According to harmonic transition-state theory on rev-vdW-DF2, CH3CH2I* → CH2CH2I* + H* on Mo(110) precovered with 5.3 Br/nm² (1.12 nm² cell) (remark: this method missed its lab check on clean surfaces' barriers; the layer rearranges into a higher form than its reference, and a lower one may exist; any barrier to entering the layer is left out; the saddle is mainly another motion than the bond's breaking; further bonds break past the saddle) has a log10 of the reactive sticking probability at 300 °C, assuming no blocking by the layer of 0.0.
At the harmonic transition-state theory on optB88-vdW//rev-vdW-DF2 level, the reaction Rh(cod)(Cp)* → Rh(Cp)* + cod* on Rh(111) precovered with 7.6 O per nm² (1.57 nm² cell, cod: 1,5-cyclooctadiene) (remark: the same calculation in rev-vdW-DF2 missed its lab check on clean surfaces' barriers; the layer has a lower arrangement that the search missed; the saddle has no imaginary mode on a rigid slab; the search may have missed a lower arrangement of the layer; DFT didn't follow the whole path; may be too fast, as any rise to the separated fragments isn't counted) shows a log10 of the reactive sticking probability at 300 °C, assuming no blocking by the layer of -8.6.
According to harmonic transition-state theory on RPBE//rev-vdW-DF2, HCOOH(ad) → CHOH(ad) + O(ad) on Cp/Ir(211) (Cp precoverage 1.6 × 10¹⁴ cm⁻²) (1.82 nm² cell) (remark: any barrier to entering the layer is left out) has a log10 of the reactive sticking probability at 300 °C, assuming no blocking by the layer of -7.3.
According to harmonic transition-state theory on r2SCAN+rVV10//rev-vdW-DF2, the reaction HCHO* → HCO* + H* on Ru(0001) precovered with 3.1 Me-amd per nm² (1.59 nm² cell, Me-amd: N,N'-dimethylacetamidinate) (remark: the same calculation in rev-vdW-DF2 missed its lab check on clean surfaces' barriers; any barrier to entering the layer is left out) has a log10 of the reactive sticking probability at 300 °C, assuming no blocking by the layer of 0.0.